Calculated properties

According to r²SCAN on an unrelaxed geometry taken from a crystal, gaseous Fe(C8H18N)2 (C8H18N has SMILES CC(C)(C)[N-]C(C)(C)C) (from the crystal with space group P212121, 4 formula units per primitive cell) has an energy of the S = 1 state relative to the S = 2 state of 110 kJ/mol and an energy of the S = 0 state relative to the S = 2 state of 296 kJ/mol.